DFT results

With ωB97X-D3(BJ), we obtain for gaseous HSO2⁺ (singlet, rearranged, cation of: hydridodioxosulfur) a smallest S–O separation of 1.401 angstrom and a S–H distance of 2.155 angstrom.